Simulation summary

Compound & System & Method & Remark & C_Q (e²qQ/h) of ²H [MHz] & EFG asymmetry parameter η \\
\hline
InGaZnO$_4$ (amorphous) & H atom (neighbours Ga at 1.60 Å (which has 3 O), In at 2.39 Å (5 O); nearest O at 2.83 and 2.85 Å) at an O vacancy holding two H (charge +2; as one H on metal and a hydroxyl; the missing O was bonded to 1 In, 1 Ga and 1 Zn; nearest metals Ga at 1.8 Å, In at 2.4 Å, Zn at 2.5 Å, Zn at 3.0 Å and Ga at 3.6 Å) & HSE06 on r2SCAN geometries & such values missed their lab check, which had only other elements; a learned potential made the glass & 0.067 & 0.13 \\